DFT results

Crystal & Space group & Case & Method & Remark & Result \\
\hline
the reaction Al(CH3)3* → Al(CH3)2* + CH3* on Ru(10-15) precovered with 5.9 Al per nm² & - & 1.35 nm² cell & rev-vdW-DF2 & this method missed its lab check on clean surfaces' barriers; an adsorbed state may be short-lived; it may split as it lands; no saddle, as the path falls straight to the products; further bonds break past the saddle & top of the proposed energy profile, referenced to the adsorbed reactant 0.12 eV \\
amorphous InGaZnO_x (In/Ga/Zn molar ratio 3/2/1) & - & O atom (neighbours Ga at 1.85 Å (which has 4 O), Zn at 1.95 Å (4 O), In at 2.23 Å (5 O); 2.53 Å from the defect) at interstitial H (charge -1; as H on metal; nearest metals In at 1.8 Å, Zn at 2.1 Å, Ga at 2.7 Å, Zn at 3.1 Å and Ga at 3.5 Å) & r2SCAN meta-GGA & not checked against measurements; a learned potential made the glass; usually not the lowest form at this charge; without the cell's charged background, about 0.2 eV higher per unit of positive charge; with the core hole its sign may differ & initial-state O 1s core-level binding energy shift relative to the O average in the defect-free film -0.29 eV; ΔE_B(O 1s, initial state) with respect to the same site in the defect-free cell -0.64 eV \\
clean monoclinic ZrO2 (-111) surface & - & reaction Ti(OiPr)4 → Ti(OiPr)3* + OiPr* (dissociative adsorption), lateral cell size 1.33 nm² & r2SCAN+rVV10 & the saddle covers only a later part of the step; so low a frequency is only rough & transition-state ν_imag (lower bound) 53 cm^-1 \\
TaCl* → Ta* + Cl* bond scission on Si-terminated TaSi2 (10-12) pre-covered with 5.2 Cl nm⁻² & - & lateral cell area: 1.53 nm² & r2SCAN+rVV10//rev-vdW-DF2 & the same calculation in rev-vdW-DF2 missed its lab check on clean surfaces' barriers; the layer rearranges into a higher form than its reference, and a lower one may exist; the barrier may be too high, as the path starts above the reactants' lowest state; the saddle has no imaginary mode on a rigid slab; the surface itself rearranges; the barrier may be too low, as DFT didn't follow the whole path & reaction barrier measured from the adsorbed reactant 3.76 eV \\
two-atom system of uncharged Ta and Pb in free space & - & lowest state found, E(AB) − E(A) − E(B) & scalar-relativistic r2SCAN & not checked against measurements & V(r = 0.45 Å) 7882.0 eV; V(r = 0.5 Å) 5494.9 eV; V(r = 0.6 Å) 2824.4 eV; V(r = 0.7 Å) 1569.2 eV; V(r = 0.8 Å) 912.0 eV; V(r = 0.9 Å) 549.8 eV \\
α-cristobalite SiO2(101) surface with 4.9 single silanol groups per nm² & - & band of the bend of OH bonded to Hf and Si (mixed with the bend of OH bonded to Si; one mode per cell) at the reacting site after the step Hf-O-H* + AlMe3 → Hf-O-AlMe2* + CH4 (earlier: HfCl4 binds at O-H and loses Cl as HCl, then H2O replaces the grafted group's Cl with OH, releasing HCl (three times)), A_cell = 1.6 nm² & r2SCAN+rVV10 & the product may have lower forms & relative contribution of the named vibration to the band 64 % \\
Al7BN8 & Cm & silver at the boron position (Ag_B), alloy with ordered site occupancies, growth conditions best suited to forming the defect, μ_Ag − μ_Ag(elemental) = 0 eV, μ_B − μ_B(elemental) = -1.72 eV & r2SCAN with HSE06 band edges & the host itself is unstable; the chemical potentials are unsure; not converged with the cell's size; an unsure finite-size correction; not checked against measurements & formation energy in the -4 charge state with the Fermi level at the valence band maximum 17.61 eV \\
α-Al2O3 & R-3c & Zn on Al's site next to interstitial Cu, charge +1, spin 1/2, about C1 symmetry, nucleus: O with 3 Al at 1.86 to 2.07 Å, 1 Cu at 1.95 Å and 1 Zn at 2.13 Å, 1.95 Å from the atom with the most spin & HSE06 hybrid DFT & the sign means little, as η is near 1 & ¹⁷O quadrupolar coupling constant C_Q 2.16 MHz; EFG asymmetry parameter η 0.90 \\
amorphous GeS2 & - & reaction Ge-S + H2S → Ge-SH + H-S of one molecule with one Ge-S bond, at one 2.22 Å bond picked as typical, with the attacked Ge bonded to 4 S, and the leaving S to 2 Ge at an angle of 106° to the bond & PBE0-D3(BJ) on r2SCAN+rVV10 geometries & not checked against measurements; a learned potential made the glass & encounter complex energy relative to the infinitely separated molecule and glass -0.53 eV \\
CoF2(s) & P42/mnm & etch reaction CoF2(s) + Hacac(g) → CoF(acac)(g) + HF(g) & rev-vdW-DF2//r2SCAN+rVV10 & only r2SCAN+rVV10 has a lab check's verdict & overall reaction energy, normalised to the number of atoms removed 1.59 eV \\
fluorinated wurtzite ZnO(10-10), with 11.9 F per nm² & - & Cl atom (in BCl2; bonded to B; one of 2 alike) of reacted BCl3 (split into BCl2 (on O) and Cl (on Zn)), coverage 0.75 per nm² & HSE06 ΔSCF on r2SCAN+rVV10 geometries & its lab check passed, but had no case like this; the surface is metastable, as it has a lower form; other products may be lower & E_B(Cl 2p3/2) (adsorbate-free surface E_vac = 0, calibrated to one experimental line) 206.52 eV \\
Al(CH3CH(CH2)CH3)3* → Al(CH3CH(CH2)CH3)2* + CH3CH(CH2)CH3* on the mixed Al/Sc-terminated (111) surface of Al3Sc with 6.9 Cl/nm² preadsorbed & - & lateral cell area: 2.03 nm² & RPBE//rev-vdW-DF2 & the layer rearranges into a higher form than its reference, and a lower one may exist; the reactant is unbound in this method, so this means little & reaction barrier measured from the adsorbed reactant 0.89 eV \\
monolayer Si2STe in the SnS structure, Si and S on top, Si and Te at the bottom & - & optimized from a polar starting geometry & DFT-LDA & not checked against measurements; another form is lower than the polar one & lattice constant along the armchair direction 4.128 angstrom; lattice parameter (zigzag) 3.796 angstrom; out-of-plane distance Δz between the two surface atomic planes 2.61 angstrom; metal off-centring along the armchair axis 0.378 angstrom; electric potential of the vacuum above relative to the vacuum below -0.252 V \\
amorphous In-Ga-O with In:Ga = 1:5 & - & O atom (bonded to 1 In and 2 Ga; 3.03 Å from the defect) at an O vacancy holding one H (charge -1; as H on metal; the missing O was bonded to 1 In and 2 Ga; nearest metals Ga at 1.3 Å, Ga at 2.0 Å, In at 2.2 Å, Ga at 3.5 Å and Ga at 3.6 Å) & r2SCAN meta-GGA & such values missed their lab check; a learned potential made the glass; metals trap two of the electrons, and in HSE06 such forms are almost never as stable as charge +1 & ¹⁷O quadrupolar coupling constant C_Q 4.10 MHz; EFG asymmetry parameter η 0.83 \\
Ge & Fd-3m & ordered alloy with O on 1 of 16 Ge sites, neutral Imm2 Ge15O cell, (111)[11-2] shear, other stress components relaxed & HSE06 on r2SCAN geometries & not checked against measurements; a rough estimate, from a coarse k-mesh; the cell distorts with no load, and only one orientation of that was followed; earlier instabilities weren't tested & theoretical shear strength estimated at the r2SCAN peak-stress strain 4.95 GPa \\
amorphous Ga-Zn oxide (Ga:Zn = 1:5) & - & O atom (bonded to 4 Zn; 3.21 Å from the defect) at an O vacancy holding one H (charge -1; as H on metal; the missing O was bonded to 1 Ga and 2 Zn; nearest metals Ga at 1.5 Å, Zn at 1.5 Å, Zn at 1.9 Å, Zn at 3.1 Å and Zn at 3.2 Å) & LAK on r2SCAN geometries & such values missed their lab check; a learned potential made the glass; it may ionize in a larger cell; metals trap two of the electrons, and in HSE06 such forms are almost never as stable as charge +1 & ¹⁷O quadrupolar coupling constant C_Q 1.68 MHz \\